Q: What does PET-OMat-S+D3(BJ) (machine-learned potential) give for trigonal YSc2N3 (space group P-3m1)?
A: The enthalpy of formation is -2.0 eV atom⁻¹.

Task: estimate the DFT (PBEsol) result for MnHgSeTe (space group P3m1) (remark: not the ground state).
Answer: enthalpy of formation -0.1 eV atom⁻¹

Q: What does DFT (PBEsol) give for tetragonal Sr2CdFeO4 (space group I4/mmm)?
A: The enthalpy of formation is -1.9 eV atom⁻¹.

Q: What does DFT (PBE) give for ZrPtGe (space group F-43m)?
A: The enthalpy of formation is -1.0 eV atom⁻¹.

Task: estimate the DFT (r2SCAN) result for SnCSi2Te8 (space group P3m1) (remark: doubtful: it includes the strain energy of another functional's geometry).
Answer: enthalpy of formation 0.6 eV atom⁻¹

Task: estimate the DFT (PBEsol) result for trigonal Ge3Si5C4 (space group P3m1).
Answer: enthalpy of formation 0.4 eV atom⁻¹

Q: What does PET-OMat-S (machine-learned potential) give for Fe2CoPt2Ru3 (space group Pmm2)?
A: The enthalpy of formation is 0.1 eV atom⁻¹.

Q: What does DFT (PBE) give for Si2GeP4 (space group P21/m)?
A: The enthalpy of formation is 0.1 eV atom⁻¹.

Q: What does DFT (r2SCAN) give for rhombohedral BiTiO3 (space group R-3c)?
A: The enthalpy of formation is -2.2 eV atom⁻¹.

Q: What does MACE-MPA-0 (machine-learned potential) give for CoNi3 (space group Cmmm)?
A: The enthalpy of formation is 0.0 eV atom⁻¹.

Task: estimate the DFT (PBE) result for hexagonal CoAgRu2 (space group P6/mmm).
Answer: enthalpy of formation 1.1 eV atom⁻¹

Task: estimate the DFT (PBEsol) result for trigonal ReMoS2Se2 (space group P3m1) (remark: doubtful: it includes the strain energy of another functional's geometry).
Answer: enthalpy of formation -0.6 eV atom⁻¹

Task: estimate the DFT (r2SCAN) result for Ir3NiGe2Si2 (space group Pm) (remark: doubtful: it includes the strain energy of another functional's geometry).
Answer: enthalpy of formation -0.5 eV atom⁻¹

Task: estimate the DFT (PBE) result for trigonal TiMoS2Se2 (space group P3m1) (remark: doubtful: it includes the strain energy of another functional's geometry).
Answer: enthalpy of formation -0.9 eV atom⁻¹

Q: What does DFT (PBEsol) give for monoclinic SnGeSi4N8 (space group Pm)?
A: The enthalpy of formation is -0.7 eV atom⁻¹.

Q: What does PBE+rVV10L give for rhombohedral TiVO3 (space group R3c) (remark: doubtful: it includes the strain energy of another functional's geometry)?
A: The enthalpy of formation is -2.7 eV atom⁻¹.

Task: estimate the WC result for rhombohedral Mn2Ag4GaSi (space group R-3m) (remark: doubtful: it includes the strain energy of another functional's geometry).
Answer: enthalpy of formation 0.2 eV atom⁻¹

Q: What does rSCAN give for rhombohedral Ti5Al2C3 (space group R-3m) (remark: doubtful: it includes the strain energy of another functional's geometry)?
A: The enthalpy of formation is -0.9 eV atom⁻¹.

Q: What does DFT (PBEsol) give for monoclinic SiGe5N8 (space group Pm)?
A: The enthalpy of formation is -0.3 eV atom⁻¹.

Task: estimate the SevenNet-l3i5 (machine-learned potential) result for orthorhombic BiNbN2Cl2 (space group Cmmm).
Answer: enthalpy of formation -0.4 eV atom⁻¹

Q: What does PET-MAD-S 1.6 (machine-learned potential) give for tetragonal Hg5STe4 (space group I4/mmm)?
A: The enthalpy of formation is -0.1 eV atom⁻¹.

Q: What does MACE-MPA-0 (machine-learned potential) give for hexagonal Na2MoSe4 (space group P-62m) (remark: doubtful: it relaxed to a cell whose proportions differ from the given one's by over 8%)?
A: The enthalpy of formation is -0.6 eV atom⁻¹.

Task: estimate the rSCAN result for trigonal Ge2Ga2O5 (space group P-3m1) (remark: doubtful: it includes the strain energy of another functional's geometry).
Answer: enthalpy of formation -1.2 eV atom⁻¹

When NbN (phase not stated) is measured, the formation enthalpy is -235.9 kJ/mol (298 K).
Q: What does DFT-LDA give for NbN (space group I41md)?
A: The enthalpy of formation is -1.6 eV atom⁻¹.